First-principles data

Formula, Case, Functional, Remark, Initial-state O 1s binding energy relative to the average for oxygen in the defect-free film [eV], Initial-state O 1s core-level binding energy shift relative to the same atom in the defect-free structure [eV]
amorphous InGaZnO4 of low density (4.75 g/cm³), "O atom (bonded to 1 In and 2 Zn; 2.90 Å from the defect) at an O vacancy holding two H (charge 0; as two H on metals; the missing O was bonded to 1 In, 1 Ga and 1 Zn; nearest metals Ga at 2.0 Å, Zn at 2.2 Å, In at 2.2 Å, Ga at 3.0 Å and Zn at 3.7 Å)", DFT (r2SCAN), not checked against measurements; a learned potential made the glass; with the core hole its sign may differ, -0.58, 0.04
a-In–Ga–Zn–O with cation ratio In:Ga:Zn = 1:3:2, "O atom (bonded to 1 In, 1 Ga and 1 Zn; 3.31 Å from the defect) at interstitial H (charge -1; as a hydroxyl; nearest metals Ga at 2.4 Å, Zn at 2.5 Å, Zn at 2.5 Å, Zn at 2.7 Å and Ga at 2.7 Å)", DFT (r2SCAN), "not checked against measurements; a learned potential made the glass; metals trap two of the electrons, and in HSE06 such forms are almost never as stable as charge +1; includes a lasting rearrangement of the glass; without the cell's charged background, about 0.2 eV higher per unit of positive charge; with the core hole its sign may differ", -0.35, -0.24